Computed values

AlGa2In3P6 in P31m, (0001) in-plane biaxial strain of +1% by PET-OMat-S (machine-learned potential) -> mean atomic volume 24.0 A^3/atom